Relaxed structures from a DFT study of the aqueous cleavage of the Zr-O bond of Zr(OH)3-OSi(OH)3 (a cluster model of a silicate of Zr) by HCl; 3 further explicit waters, its parts already together

They can include metastable forms and fragments. Learned potentials proposed many of the starting structures.

An intermediate (1 Cl, 13 H, 10 O, 1 Si and 1 Zr atoms, singlet), relaxed in B3LYP-D4 in a continuum of water:
26
pbc="F F F"
O 0.253 -2.6 1.539
Si -0.199 -2.312 0.01
O 0.402 -3.453 -0.995
O -1.8 -2.336 -0.265
O 0.373 -0.783 -0.353
Zr 1.163 1.027 0.923
O 1.313 -0.369 2.388
O 1.798 2.597 1.849
O -0.846 1.389 1.049
Cl 3.445 0.436 -0.086
O -2.699 0.196 -0.421
O 0.972 2.134 -1.112
O -0.809 0.512 -2.343
H 0.674 -1.817 2.006
H 1.314 -3.75 -0.856
H -2.262 -1.456 -0.275
H 2.072 -0.448 2.984
H 2.165 3.382 2.267
H -1.142 2.228 1.432
H 0.011 -0.403 -1.206
H -3.597 0.502 -0.228
H -2.081 0.693 0.193
H -0.931 0.21 -3.255
H 0.312 1.708 -1.715
H -1.689 0.475 -1.898
H 1.785 2.238 -1.632
